Ru$_5$Co (P$\bar{3}$m1), (0001) biaxial strain, ε = -3% | MACE-MPA-0 (machine-learned potential) | volume per atom 13 Å3/atom
W$_3$MoGe$_3$Si$_5$ (Cm), under uniaxial strain of +1.6% in the [001] direction | SCAN | N(E) within ~0.4 eV of E$_F$ 0.137 states/eV per atom
AlN (F-43m), -2% uniaxial strain along [001] | PBE | ρ 3.213 g/cc | ⟨d$_{NN}$⟩ 1.902 angstrom | minimum distance from Al to its nearest neighbors 1.902 angstrom | longest Al bond length in the first coordination shell 1.902 angstrom | average transverse strain 0.715 % [measured: unstrained AlN (P63mc): density 3.3 g/cm³ (ceramic, 99% purity)]
YTe (P63/mmc) | LDA | N(E) within ~0.2 eV of E$_F$ 0.715 states/eV per atom | average band velocity magnitude at E$_F$ 4.117 10⁵ m/s | relative total energy (P$\bar{6}$m2 phase taken as zero) -37.64 meV atom⁻¹
alpha-AuO$_2$F$_6$, under uniaxial strain of -1% in the [100] direction | PBEsol+D3(BJ) (remark: doubtful: the average over energy may be far from the value at the Fermi level itself, and can even change the other way) | N(E) within ~0.2 eV of E$_F$ 0.925 states/eV per atom
SnSiC$_2$ (P$\bar{4}$m2), +2.4% (001) biaxial strain, out-of-plane dimension fixed | PBE | static dielectric constant 13
Pb$_3$S$_2$Se (P$\bar{3}$m1) | MACE-MPA-0 (machine-learned potential) | shear modulus (VRH average) 23.70 GPa | Young's modulus (Voigt–Reuss–Hill average) 60.94 GPa | C$_{11}$ 77.16 GPa | C$_{12}$ 27.55 GPa | C$_{13}$ 37.32 GPa | C$_{33}$ 67.97 GPa
CaHg$_5$ (P6/mmm) | PBEsol (remark: without LO-TO splitting) | highest phonon wavenumber at q = 0 (without LO–TO splitting) 157 cm^-1